Simulation summary

Hf2ZrC2N (P3m1, #156), B at the C position (BC) (next to 6 Hf), 5.56% B by r²SCAN → unit-cell parameter a 3.277 Å, lattice constant c 8.026 Å, average distance from the dopant site to its 6 nearest neighbors 2.324 Å, volume change per atom 0.404 %
TlCrO2Cl2 (Pmm2, #25) by r²SCAN+rVV10 → unit-cell parameter a 3.392 Å, unit cell dimension b 3.951 Å, lattice constant c 8.124 Å, ρ 5.479 g/cm³, average nearest-neighbour interatomic distance 2.197 Å, average spacing between adjacent layers 8.124 Å